Formula; Space group; Method; Remark; Result
trigonal Zr11NbSn6; P-31m; r2SCAN; the magnetic order is undecided; "largest atomic moment 0.19 μB; magnetisation 0.01 T; size of the spin polarisation at Fermi level 16 %; lead of parallel spins over the best other order 4 meV per magnetic atom"
monoclinic LiMn3Nb8O16; P2; r2SCAN; the magnetic order is undecided; "largest atomic moment 4.17 μB; magnetisation 0.52 T; size of the spin polarisation at Fermi level 12 %; lead of parallel spins over the best other order -0.3 meV per magnetic atom"
tetragonal Ir4Al5; I4/mmm; r2SCAN; the magnetic order is undecided; "largest atomic moment 0.34 μB; magnetisation 0.10 T; size of the spin polarisation at Fermi level 38 %; lead of parallel spins over the best other order 1 meV per magnetic atom"
orthorhombic Gd3SiON3H2; Cmc21; r2SCAN; the magnetic order is undecided; "largest atomic moment 6.87 μB; magnetisation 0.60 T; lead of parallel spins over the best other order -1 meV per magnetic atom"
CaLaCuGaO5; Cm; r2SCAN; -; "largest atomic moment 0.51 μB; magnetisation 0.00 T; lead of parallel spins over the best other order -92 meV per magnetic atom"
cubic WCr; Pm-3m; r2SCAN; the magnetic order is undecided; "largest atomic moment 0.16 μB; magnetisation 0.03 T; size of the spin polarisation at Fermi level 37 %; lead of parallel spins over the best other order 0.0 meV per magnetic atom"
orthorhombic Gd3NTe3; Pnma; r2SCAN+rVV10; the magnetic order is undecided; "largest atomic moment 6.91 μB; magnetisation 0.42 T; lead of parallel spins over the best other order -3 meV per magnetic atom"
YMnFeSi2; I-4m2; r2SCAN; -; "largest atomic moment 2.98 μB; magnetisation 0.00 T; size of the spin polarisation at Fermi level 0.00 %; lead of parallel spins over the best other order -4 meV per magnetic atom"
tetragonal Cs6Hg3F2; P4/mbm; r2SCAN+rVV10; -; "largest atomic moment 0.06 μB; magnetisation 0.02 T; size of the spin polarisation at Fermi level 17 %"
triclinic Pb11GdSbTe17; P1; r2SCAN+rVV10; the magnetic order is undecided; "largest atomic moment 7.05 μB; magnetisation 0.08 T; lead of parallel spins over the best other order -1 meV per magnetic atom"
hexagonal Zr36TiAl17C18; P-6m2; r2SCAN; -; "largest atomic moment 1.29 μB; magnetisation 0.02 T; size of the spin polarisation at Fermi level 1 %; lead of parallel spins over the best other order 17 meV per magnetic atom"
CeHf6N9; R-3; PBEsol; the magnetic order is undecided; "largest atomic moment 0.41 μB; magnetisation 0.00 T; size of the spin polarisation at Fermi level 0.00 %; lead of parallel spins over the best other order -1 meV per magnetic atom"